Computed values

Crystal	Method	Remark	Adatom-surface atom exchange rate per path at 25 °C [s⁻¹]	Adatom-surface atom exchange rate per path at 100 °C [s⁻¹]	Adatom-surface atom exchange rate per path at 250 °C [s⁻¹]	Adatom-surface atom exchange rate per path at 400 °C [s⁻¹]
single Mo adatom on Au-substituted Cu(111) (Au in 1/4 of the top layer)	transition-state theory on PBEsol with r2SCAN+rVV10's prefactor	not checked against measurements; the added element's arrangement is assumed; the prefactor is assumed, and may be tenfold off	0.0020	2.0	5400	420000